Computed values

| formula | symmetry | case | functional | result | experiment |
|---|---|---|---|---|---|
| 1T-tantalum diselenide | No. 164 | (0001) plane strained biaxially by -1.5% | PBE+D3(BJ) | lattice constant a 3.387 Å; lattice constant c 6.181 Å; density 9.166 g/cm³; mean distance to the nearest neighbour 2.586 Å; shortest distance from Ta to its first shell of neighbours 2.586 Å; longest distance from Ta to its first shell of neighbours 2.586 Å | unstrained TaSe2 (1T, P-3m1): a = 3.477, c = 6.272 Å, density 8.569 g/cm³ |
| InN (indium(III) nitride) | - | (0001) plane strained biaxially by +2% | DFT-PBEsol | lattice constant a 3.610 Å; lattice constant c 5.623 Å; density 6.743 g/cm³; mean distance to the nearest neighbour 2.176 Å; shortest distance from N to its first shell of neighbours 2.176 Å; longest distance from N to its first shell of neighbours 2.179 Å | unstrained InN (P63mc): density 6.89 g/cm³ (298 K, Archimedean displacement); unstrained InN (wurtzite, P63mc): a = 3.545, c = 5.703 Å (298 K) |
| WTaC2 | No. 12 | (001) plane strained biaxially by -1.5% | DFT-PBEsol | lattice constant a 10.15 Å; lattice constant b 3.057 Å; lattice constant c 5.480 Å; density 15.44 g/cm³; mean distance to the nearest neighbour 2.140 Å; shortest distance from W to its first shell of neighbours 2.126 Å | - |
| CoPtFe6 | No. 123 | (110) plane strained biaxially by +1.5% | DFT-PBEsol | lattice constant a 4.039 Å; lattice constant c 5.845 Å; density 10.27 g/cm³; mean distance to the nearest neighbour 2.470 Å; shortest distance from Co to its first shell of neighbours 2.446 Å; longest distance from Co to its first shell of neighbours 2.446 Å | - |